Mn(MeCp)(CO)3 adsorbed on α-cristobalite SiO2(101) with 4.9 single silanols per nm², coverage 0.61 per nm², intact | r²SCAN+rVV10 | slab deformation energy 0.08 eV | adsorbate strain energy (distortion/interaction analysis) 0.01 eV | adsorbate-surface interaction energy E$_{int}$ at the adsorbed geometry -0.84 eV | ΔE$_{c}$,nl on adsorption (nonlocal dispersion term) -0.41 eV
HCl adsorbed on chlorinated monoclinic HfO2(-111), with 2.3 terminal Cl and 6.9 bridging Cl per nm², coverage 0.76 per nm², intact | r²SCAN+rVV10 | slab deformation energy 0.02 eV | adsorbate strain energy (distortion/interaction analysis) 0.01 eV | adsorbate-surface interaction energy E$_{int}$ at the adsorbed geometry -0.31 eV | ΔE$_{c}$,nl on adsorption (nonlocal dispersion term) -0.12 eV | ΔZPE_ads 0.04 eV | largest harmonic wavenumber of the adsorbed species 2701 cm⁻¹